SevenNet-0 (machine-learned potential) predicts that EuPtAgGe₂ (space group I4̄m2) (remark: not the ground state; without LO-TO splitting) has a highest Γ-point phonon frequency of 199 cm-1.
DFT (PBEsol) predicts that Ag₄S₃O₃ (space group P1) (remark: without LO-TO splitting) has a highest Γ-point phonon frequency of 519 cm-1.
HSE12 gives Ag₂Pd₃Zn (space group P4/mmm) (remark: doubtful: it relaxed to a cell whose proportions differ from the given one's by over 8%; without LO-TO splitting) a highest Γ-point phonon frequency of 201 cm-1.
EAM (force field) gives Zr₄FeNi (space group P4/mmm) (remark: without LO-TO splitting) a highest Γ-point phonon frequency of 230 cm-1.
DFT (PBEsol) predicts that Ge₃Si₂ (space group Imm2) (remark: without LO-TO splitting) has a highest Γ-point phonon frequency of 468 cm-1.
MACE-MPA-0 (machine-learned potential) predicts that LaScGe₂ (space group Amm2) (remark: without LO-TO splitting) has a highest Γ-point phonon frequency of 187 cm-1.
PET-MAD-S 1.6 (machine-learned potential) gives KAgZnSeS (space group P1̄) (remark: without LO-TO splitting) a highest Γ-point phonon frequency of 314 cm-1.
DFT (r2SCAN) predicts that Cu₂HgBr₂I₂ (space group P1) (remark: without LO-TO splitting) has a highest Γ-point phonon frequency of 155 cm-1.
hybrid DFT (HSE06) predicts that Pt4Au (space group C2/m) (remark: without LO-TO splitting) has a highest Γ-point phonon frequency of 178 cm-1.
DFT (PBEsol) predicts that Sn₄CdPbS₂Te₄ (space group Cm) (remark: without LO-TO splitting) has a highest Γ-point phonon frequency of 188 cm-1.
DFT (PBEsol) gives BeZn2CdS4 (space group P-42m) (remark: without LO-TO splitting) a highest Γ-point phonon frequency of 491 cm-1.
DFT (r2SCAN) gives LuInSi₂O₇ (space group C2) (remark: without LO-TO splitting) a highest Γ-point phonon frequency of 1114 cm-1.
rVV10 gives Hf₃S₂SeTe₃ (space group R3) ((0001)-plane biaxial strain: -3%, cell clamped out of plane) (remark: without LO-TO splitting) a highest Γ-point phonon frequency of 285 cm-1.
PET-OMAD-S (machine-learned potential) gives TiAu₄Zn₃ (space group P4/mmm) (remark: without LO-TO splitting) a highest Γ-point phonon frequency of 220 cm-1.
hybrid DFT (HSE06) predicts that HfZrGe2As2 (space group P4mm) (remark: without LO-TO splitting) has a highest Γ-point phonon frequency of 235 cm-1.
r²SCAN+D3(BJ) predicts that HfNb₃S₈ (space group C2/m) (remark: without LO-TO splitting) has a highest Γ-point phonon frequency of 383 cm-1.
DFT (PBEsol) gives Ti₄W (space group I4/m) (remark: without LO-TO splitting) a highest Γ-point phonon frequency of 261 cm-1.
PET-OMat-S (machine-learned potential) predicts that Fe4Sn3 (space group I4/mmm) (remark: without LO-TO splitting) has a highest Γ-point phonon frequency of 223 cm-1.
PET-OMat-S+D3(BJ) (machine-learned potential) gives Kr (space group P63/mmc) (remark: without LO-TO splitting) a highest Γ-point phonon frequency of 40 cm-1.
SevenNet-l3i5+D3(BJ) (machine-learned potential) gives MgBi₂Te₄ (space group R3̄m) ([0001]–[11̄00] shear strain: +2.4%) (remark: without LO-TO splitting) a highest Γ-point phonon frequency of 189 cm-1.
optPBE-vdW gives Cd₂OS (space group P3m1) (under 2 GPa) (remark: without LO-TO splitting) a highest Γ-point phonon frequency of 406 cm-1.
MACE-MPA-0 (machine-learned potential) predicts that Ga2PSb (space group R3m) (+2.4% biaxial strain in the (0001) plane) (remark: without LO-TO splitting) has a highest Γ-point phonon frequency of 345 cm-1.
hybrid DFT (HSE06) predicts that CaMnS₂O₈ (space group C2/m) (remark: without LO-TO splitting) has a highest Γ-point phonon frequency of 1268 cm-1.
DFT (PBEsol) predicts that Hg₂InAlI₄ (space group P1) (ε_biax = +0.75% in the (001) plane) (remark: without LO-TO splitting) has a highest Γ-point phonon frequency of 333 cm-1.